Task: estimate the GGA-PBEsol result for Al₄As₃Sb [P4̄m2].
Answer: volume 24.3 Å³/atom

Q: What does optB88-vdW give for C₂Si₅Sn₇ [R3m]?
A: The volume is 24.7 Å³/atom.

Task: estimate the r²SCAN result for Al₃As₃InSb [P3m1].
Answer: volume 25.8 Å³/atom

Q: What does MACE-MPA-0 (machine-learned potential) give for CsRb3O4 [C2]?
A: The volume is 24.8 Å³/atom.

Q: What does r²SCAN give for AlInO₆W [P312] (ε_biax = -1% in the (101̄0) plane)?
A: The volume is 10.4 Å³/atom.

Q: What does PET-OMat-S (machine-learned potential) give for C₅NbVW₃ [P3m1]?
A: The volume is 10.5 Å³/atom.

Q: What does MACE-MPA-0 (machine-learned potential) give for Cd₂MnTe₃ [P6₃mc] (remark: not the ground state)?
A: The volume is 35.7 Å³/atom.

Q: What does HSE give for HgMn₃S₃Te [Pmm2] (remark: not the ground state)?
A: The volume is 25.7 Å³/atom.